Computed values

vdW-DF3-opt1 predicts that Sr(Ba) in ZrBaO3 [#140] (substituted fraction x = 1/8) (remark: doubtful: it includes the strain energy of another functional's geometry) has a substitution energy of 0.17 eV.